compound  case  method  remark  adsorption energy E_ads before reaction (negative = exothermic) [eV]
non-crystalline SiO₂ with free OH at an areal density of 1.4 nm⁻²  etch step (*O)3Si(OH) + H2O(g) → (*O)2Si(OH)2 + *OH (H2O breaking the Si-O back bond, with a neighbouring group of the surface as the proton's relay), Si center with Si-O distances of 1.62, 1.64, 1.64 and 1.66 Å before reaction, 1.64 Å bond cleaved, 1.45 nm² simulation cell  HSE06-D3(BJ)//r2SCAN+rVV10 with a ωB97M-V cluster correction  not checked against measurements; one patch of a glass that a learned potential made; one site of one small amorphous model; the surface is metastable, as it has a lower form  -1.04